HgTl in Pm-3m, (110) face, 13.3 Å thick film / HSE06 hybrid DFT (remark: doubtful: it includes the strain energy of another functional's geometry) / specific surface energy: 0.21 J/m2
CaScAsO in Pmma, neutral As_{Sc}, 32-atom supercell, referenced to the pure elements / r2SCAN+D3(BJ) / formation enthalpy: 5.46 eV
Ir3In7 in Im-3m, neutral In_{i}, 40-atom host supercell / HSEsol (remark: doubtful) / total magnetization of the cell: 1 μB
YPt2Al in R-3m / HSEsol / D(E) averaged from about 0.2 eV below to about 0.2 eV above E_F: 0.420 states/eV per atom / average v_F: 7.366 10⁵ m/s
Hf3TaSe8 in P2/m / HSE06+D3(BJ) / D(E) averaged from about 0.4 eV below to about 0.4 eV above E_F: 0.226 states/eV per atom
γ-Nb4N3 in I4/mmm, Hf substituting for Nb (5-fold site), 1 in 20 / r2SCAN meta-GGA / unit-cell parameter a: 4.403 Å / cell length c: 8.634 Å / average bond length at the dopant site (5 nearest neighbors): 2.196 Å / ΔV/V (per-atom volumes): 0.541 %
In2Al2N3P in P3m1, neutral P_{In} (4-fold site), 32-atom host supercell / r2SCAN+SOC / D(E) averaged from about 0.4 eV below to about 0.4 eV above E_F: 0.064 states/eV per atom
DyAu2In in Fm-3m / HISS / D(E) averaged from about 0.2 eV below to about 0.2 eV above E_F: 1.874 states/eV per atom / spin polarisation of the electronic states near the Fermi level: -84.68 % / largest on-site spin moment: 5.011 μB